Simulation summary

Compound & Space group & System & Theory & Remark & Result \\
\hline
SiH$_{4}$ adsorbate on (2×1)-reconstructed diamond(100) terminated by one H per surface dimer atom & - & coverage 0.99 per nm², intact & RPBE-D3//r2SCAN+rVV10 & not checked against measurements & adsorption energy, negative when adsorption is favourable -0.16 eV \\
surface reaction CH$_{3}$NC(CH$_{3}$)NCH$_{2}$_ads → CH$_{3}$NC(CH$_{3}$)NCH_ads + H_ads on CoSi(100), Co/Si termination & - & - & rev-vdW-DF2 & - & stretched C-H bond length in the TS geometry (bond breaking) 1.73 Å; rigid-slab imaginary frequency at the first-order saddle point, given as a positive number 521 cm^-1; net adsorbate charge at the transition state from Bader analysis -0.83 e; ZPVE correction to the forward barrier height -0.14 eV \\
amorphous InGaZnO$_{4}$ with a surface OH density of 6.9 nm⁻² & - & surface Zn atom (bonded to 4 O; 2.5 Å below the adsorbate-free surface's top heavy atom) beside intact adsorbed SiMe2(NMe2)2, coverage 0.86 per nm² & HSE06 ΔSCF on r2SCAN+rVV10 geometries & its lab check passed, but had no case like this; one small patch, and a learned potential made the glass; the surface is metastable, as it has a lower form; a bond of the surface opens & zinc 2p3/2 core-electron binding energy shift (ΔCEBE) from the same level in the substrate -0.04 eV \\
elementary step *Al(CH$_{3}$)$_{2}$ + *MoOF$_{4}$ → *Al(CH$_{3}$)$_{2}$F + *MoOF$_{3}$ on the Mo(110) surface & - & - & harmonic transition-state theory on r2SCAN+rVV10//rev-vdW-DF2 & the same calculation in rev-vdW-DF2 missed its lab check on barriers; only an estimate, as no saddle converged & log10(k$_{f}$/s⁻¹) at 200 °C, per site at unit coverages 12.0; log10(k$_{f}$/s⁻¹) at 300 °C, per site at unit coverages 12.2; log10(k$_{f}$/s⁻¹) at 400 °C, per site at unit coverages 12.3 \\
(10$\bar{1}$0) surface of wurtzite ZnO with 3.0 HF per nm² adsorbed on the bare surface & - & 1.34 nm² cell & r2SCAN+rVV10 & - & n$_{bb}$,broken per simulation cell 0.0 \\
O$_{2}$* → 2 O* on PF$_{3}$-precovered Ir(111) (2.9 PF$_{3}$/nm²) & - & 1.03 nm² cell & harmonic transition-state theory on rev-vdW-DF2 & this method missed its lab check on clean surfaces' barriers & 200 °C forward rate constant, log10(k/s⁻¹) 11.8; 300 °C forward rate constant, log10(k/s⁻¹) 12.0; 400 °C forward rate constant, log10(k/s⁻¹) 12.2; log10 of the site-normalized backward rate constant in s⁻¹ at unit coverages, 300 °C -7.4 \\
gas-phase reaction HfI4 + SiF(OSiH3)3 → HfFI3 + SiI(OSiH3)3 & - & second reactant: a molecular model of a fluoride; surface modeled: silica & ωB97X-D3(BJ) & another of the model's groups binds in the highest saddle, which may lie too low & activation entropy ΔS‡ at 298 K and 1 bar for the singlet pathway from isolated reactants -214.0 J/(mol K); zero-point energy correction to the activation enthalpy from separated reactants (singlet pathway) 3.0 kJ mol⁻¹ \\
amorphous SiO$_{2}$ with a surface OH concentration of 4.1 per nm² & - & reaction O-H* + O-Zr(NMe2)3* → (O)2Zr(NMe2)2* + HNMe2 (later ligand exchange; following O-H* + Zr(NMe2)4 → O-Zr(NMe2)3* + HNMe2; the grafted Zr is bonded to one O of the surface), 1.45 nm² cell & rev-vdW-DF2//r2SCAN+rVV10 & r2SCAN+rVV10 missed its lab check on barriers; may be largely strain; one patch of a glass that a learned potential made; other bonds change too & reverse barrier from the adsorbed products 1.78 eV; overall kinetic barrier for reaction and desorption (largest cumulative climb between any state and a later one) 0.73 eV \\
amorphous oxide of In and Ga in the atomic ratio 2:1 & - & In atom (bonded to 6 O at 2.10 to 2.39 Å), defect-free, quenched sample 1 & DFT-r2SCAN & such values missed their lab check, which had only other elements; a learned potential made the glass & C_Q(¹¹⁵In) -144 MHz; quadrupolar asymmetry parameter η$_{Q}$ 0.48 \\
rhodium silicide & Pnma, orthorhombic & Co substitutional on Si & DFT-r2SCAN & - & relaxation volume in a 192-site supercell 0.7 Å³; distance from the point-defect atom to the closest rhodium atom 2.48 Å; Δr(Co), displacement of the defect atom from the site centre 0.10 Å; Bader charge of the Co defect atom 0.37 e; on-site magnetic moment of the Co point defect, component along the net moment of the supercell 2.17 μB \\
the first transition state in the aqueous cleavage of the Si-O bond of Si(OSi(OH)3)2F-OSi(OH)3 (a cluster model of SiO2) by F⁻ & - & 3 further explicit waters, etchant at 1 mol/L, associative path; at this point: Si-F forms & ωB97M-V/SMD//B3LYP-D4 & - & Wiberg bond index of the Si–O bond to the leaving group 0.70; IAO atomic charge at the Si centre 1.97 e; IAO partial charge of the leaving oxygen atom -1.01 e; Wiberg bond order of the Si–F bond being formed 0.26 \\
gaseous SiH(vinyl) & - & name: hydrido(vinyl)silicon & ωB97M-V//ωB97X-D3(BJ) & - & 2S+1 (ground state) 1 \\